Simulation summary

bare Cu(111), reaction ZnEt* → Zn* + Et* (further dissociation; following ZnEt2 → ZnEt* + Et*; the grafted Zn is bonded to three Cu of the surface), 0.88 nm² cell by transition-state theory on r²SCAN+rVV10 (remark: not checked against measurements; other bonds change too) -> log10 of the rate coefficient for crossing the barrier, in s⁻¹, at 100 °C -0.2, log10 of the rate coefficient for crossing the barrier, in s⁻¹, at 200 °C 2.4, log10 of the rate coefficient for crossing the barrier, in s⁻¹, at 300 °C 4.1, log10 of the rate coefficient for crossing the barrier, in s⁻¹, at 400 °C 5.4
β-Si3N4(0001) with 6.0 NH2 and 6.0 NH per nm², band of the N-H stretch of NH bonded to Hf and N (one mode per cell) at the reacting site after the step N-HfCl3* + N2H4 → N-HfCl2(NHNH2)* + HCl (earlier: HfCl4 binds at N-H and loses Cl as HCl), 1.5 nm² cell by r²SCAN+rVV10 (remark: the product may have lower forms) -> d_avg of the bonds involved in the stretching mode 1.016 Å, bond-projected interatomic force constant in Cartesian coordinates 41.0 eV/Å²
orthorhombic antipolar HfO2 (space group No. 61, Pbca) containing cerium on 12.5% of its cation sites, in-plane cell vectors of the polar phase's (111) plane scaled by -2% biaxial strain, own orientation of lowest energy, one special quasi-random Hf28Ce4O64 cell by PBEsol (remark: not checked against measurements) -> film energy relative to the polar orthorhombic phase (Pca2_1) film -11.3 meV per formula unit
P substituting for Al at the coincidence interface of RuAl(110) with Ti(0001), one solute atom per 1.26 nm², matched at 10:18 surface cells, rotated by 5.3°, Ti strained by -2.2% and -4.2% by RPBE (remark: the same calculation in r2SCAN missed its lab check; an idealized interface, with no sites tried inside the Ti; the conductor would break within itself first) -> solute-induced change in the work of separation per solute atom in the Rice-Wang model, solute on the RuAl side after fracture (negative = embrittling) -0.49 eV
quartz (O2Si) in P3_221, trigonal, (S_O + Zr_Si) complex, net spin moment: 1 μB for charge +1, 0 μB for charge 0 by HSE06 (remark: it has rearranged away from the named sites) -> (0/+) charge transition level above the VBM 2.23 eV, (0/+) charge transition level below the CBM 5.59 eV
C replacing O, plus added H, near the interface of an amorphous Al2O3 layer on amorphous In3GaZn2O8, a-In3GaZn2O8 side of interface 1, d = 5.3 Å by HSE06 (remark: one site in one model; one charge is only metastable; the passivant doesn't stay bonded at the defect; includes a wider rearrangement of the stack; an unsure charge correction; its depth differs with its charge; this method missed its lab check) -> +5/+4 CTL referenced to the VBM of amorphous In3GaZn2O8 6.99 eV
transition state in the aqueous cleavage of the Si-Si bond of Si(SiH3)3-SiH3 (a cluster model of silicon) by HF2⁻ with NH4⁺, 3 further explicit waters, etchant at 1 mol/L, its parts already together, direct path with no adduct; at this point: Si-F forms, Si-Si breaks and H transfer by B3LYP-D4/C-PCM -> internuclear distance of the scissile Si–Si bond to the leaving group 3.259 Å, imaginary-mode frequency νi (magnitude) 74 1/cm, Si-F distance (forming bond) 1.714 Å, angle between the forming bond and the leaving-group bond 178 degrees
bare TiN(100), Ta atom (bonded to 5 F, and to N of the surface) of intact adsorbed TaF5, coverage 0.86 per nm² by RPBE ΔSCF on r²SCAN+rVV10 geometries (remark: not checked against measurements; less sure for a transition metal in a compound) -> shift in Ta 4f7/2 core ionisation energy (binding energy plus adsorbate-free surface work function) relative to tantalum attached to 5 F in TaF5 gas -7.24 eV
amorphous InGaZnO4 with 6.9 OH per nm², band of the symmetric Si-Cl stretch of Cl bonded to Si (mixed with the Si-Si stretch of Si bonded to three Cl and Si; the highest in wavenumber of 3 such; one mode per cell) at the reacting site before the step O-Si(SiCl3)Cl2* + H2O → O-Si(SiCl3)Cl(OH)* + HCl (earlier: Si2Cl6 binds at O-H and loses Cl as HCl; SiCl3 = trichlorosilyl), 1.2 nm² cell by PBEsol (remark: not checked against measurements; one small patch, and a learned potential made the glass) -> IR intensity per cell with the field normal to the surface 1.5 km/mol
glassy GaF3, reaction Ga* + F* + C2H6(g) → Ga(C2H5)* + HF(g) at a top Ga atom (originally bonded to 5 F), 1.39 nm^2 surface supercell by HSE06-D3(BJ)//r²SCAN+rVV10 (remark: not checked against measurements; one site of one small amorphous model) -> energy of reaction for ligand uptake 0.23 eV
amorphous indium-zinc oxide (5:1 In:Zn), O atom (bonded to 4 In; 3.23 Å from the defect) at an O vacancy holding one H (charge -1; as H on metal; the missing O was bonded to 3 In; nearest metals In at 1.9 Å, In at 2.0 Å, In at 3.4 Å, In at 3.5 Å and Zn at 3.5 Å) by r2SCAN (remark: not checked against measurements; a learned potential made the glass; it may ionize in a larger cell; metals trap two of the electrons, and in HSE06 such forms are almost never as stable as charge +1; without the cell's charged background, about 0.2 eV higher per unit of positive charge; with the core hole its sign may differ) -> initial-state O 1s core-level binding energy shift relative to the O average in the defect-free film 0.13 eV, initial-state contribution to the O 1s binding energy shift, referenced to the same atom with no defect present -0.08 eV
monoclinic O2Zr, N_O center, O site surrounded by 3 Zr atoms averaging 2.09 Å away, m_tot(q = +3) = 0 μB, m_tot(q = +2) = 1 μB, q = +2 not in its ground-state configuration by HISS (remark: one charge is never the lowest (negative U); the spin is unsure; a lower electronic state was found; from an extrapolated curve; such values missed their lab check) -> relaxation energy in charge state +2, from the equilibrium geometry of charge state +3 4.77 eV